Crystal & Symmetry & Theory & Remark & top zone-centre optical mode [cm-1] \\
\hline
MgHfO3 & R-3 & PBE0 & without LO-TO splitting & 676 \\